DFT results

When CaAg₄Al₆ (No. 187) is calculated with vdW-DF-C09, the electronic density of states near the Fermi level (within about 0.4 eV) is 0.301 states/eV per atom. When CaCu5-type NdPt₅ is calculated with r2SCAN, the electronic density of states near the Fermi level (within about 0.4 eV) is 1.058 states/eV per atom, the near-EF spin polarization is 43.14 % and the maximum spin magnetic moment on a single atom is 3.286 μB. When CaPt₇Sb₂P₂ (No. 139) is calculated with HSE06, the electronic density of states near the Fermi level (within about 0.4 eV) is 0.299 states/eV per atom. When Nb3MoAl2C2 (P3m1) is calculated with rev-vdW-DF2, the electronic density of states near the Fermi level (within about 0.4 eV) is 0.400 states/eV per atom. We ran PBEsol on Sc₃Ir₃BGe₂ (No. 157) and found that its electronic density of states near the Fermi level (within about 0.4 eV) is 0.306 states/eV per atom. We ran r2SCAN on v_Zn⁰ in LaSc₂Zn (No. 123) (32 atoms/cell) and found that its electronic density of states near the Fermi level (within about 0.4 eV) is 1.236 states/eV per atom. We ran PBEsol on Na_Nb in Nb₃Te₄ (No. 176) (1 out of 18) and found that its electronic density of states near the Fermi level (within about 0.4 eV) is 0.433 states/eV per atom. When Heusler TiFe₂Ga is calculated with BEEF-vdW, the electronic density of states near the Fermi level (within about 0.4 eV) is 0.913 states/eV per atom, the near-EF spin polarization is -59.10 % and the maximum spin magnetic moment on a single atom is 0.608 μB. When Sc₃C (No. 71) is calculated with r2SCAN-L, the electronic density of states near the Fermi level (within about 0.4 eV) is 1.069 states/eV per atom. When Au_Zn in TiCu₄ZnAl₂ (No. 123) (1 out of 4) is calculated with r2SCAN+SOC, the electronic density of states near the Fermi level (within about 0.4 eV) is 0.403 states/eV per atom. We ran PBEsol on TiCo₂NiSi₅ (No. 156) and found that its electronic density of states near the Fermi level (within about 0.4 eV) is 0.408 states/eV per atom. When Sr₂AgGa (No. 11) is calculated with SG4, the electronic density of states near the Fermi level (within about 0.4 eV) is 0.733 states/eV per atom. We ran PBEsol on Ga_Hf⁰ (6-fold site) in Hf₃GaC₂ (No. 194) (36 atoms/cell) and found that its electronic density of states near the Fermi level (within about 0.4 eV) is 0.252 states/eV per atom. When Cd substituting for Sn in Zr4NiSn (P4/mcc) (1 in 4) is calculated with r2SCAN, the electronic density of states near the Fermi level (within about 0.4 eV) is 1.166 states/eV per atom. We ran mBEEF on Hf_Ga⁰ in Hf₄GaSnN₂ (No. 187) (32 atoms/cell) and found that its electronic density of states near the Fermi level (within about 0.4 eV) is 0.395 states/eV per atom. We ran AM05 on Sn_Al in MgSc₂Ru₄Al (No. 123) (1 out of 4) and found that its electronic density of states near the Fermi level (within about 0.4 eV) is 1.024 states/eV per atom.